Calculated properties

Calculations on the (100) surface of CaIn2Ga2 (I4/mmm) (6.8 Å film) with DFT-HSE06 (remark: doubtful: it includes the strain energy of another functional's geometry) yield a γ_surf of 0.57 J/m2.

Calculations on the (010) surface of MnPt5Ni6 (Cmmm) (5.6 Å film) with DFT-r2SCAN (remark: doubtful) yield a γ_surf of 2.15 J/m2.

Calculations on trigonal AlNbCN(11-20) (P3m1) (film 4.8 angstroms in thickness) with r2SCAN+SOC (remark: doubtful: it includes the strain energy of another functional's geometry) yield a γ_surf of 1.70 J/m2.

Calculations on orthorhombic BaCdS2(001) (Pnma) (film 13.8 angstroms in thickness) with DFT-HSE06 (remark: doubtful: it includes the strain energy of another functional's geometry) yield a γ_surf of 0.47 J/m2.

Calculations on the (11-20) surface of Mg2LaAs2 (P-3m1) (10.9 Å film) with r2SCAN+SOC (remark: doubtful: it includes the strain energy of another functional's geometry) yield a γ_surf of 0.94 J/m2.

With PBEsol+U, we obtain for the (010) surface of AgCoF4 (Cmmm) (14.5 Å film) (remark: not the ground state; doubtful: it includes the strain energy of another functional's geometry) a γ_surf of 0.25 J/m2.

With DFT-PBEsol, we obtain for monoclinic MgPb3S3Se(010) (Cm) (film 10.2 angstroms in thickness) a γ_surf of 0.51 J/m2.

Calculations on trigonal MgZnS2(11-20) (P3m1) (film 7.8 angstroms in thickness) with DFT-PBEsol yield a γ_surf of 0.50 J/m2.

With DFT-HSE06, we obtain for monoclinic Ba3Pd7In2(100) (C2/m) (film 14.0 angstroms in thickness) (remark: doubtful: it includes the strain energy of another functional's geometry) a γ_surf of 0.82 J/m2.

Calculations on tetragonal Ti2NiAu(110) (P4mm) (film 11.1 angstroms in thickness) with DFT-r2SCAN yield a γ_surf of 1.67 J/m2.

With DFT-PBEsol, we obtain for monoclinic Ga4SiO8(001) (C2/m) (film 15.1 angstroms in thickness) a γ_surf of 1.46 J/m2.

Calculations on the (101) surface of Sc4ZrN4 (I4/m) (11.4 Å film) with HISS (remark: doubtful: it includes the strain energy of another functional's geometry) yield a γ_surf of 1.95 J/m2.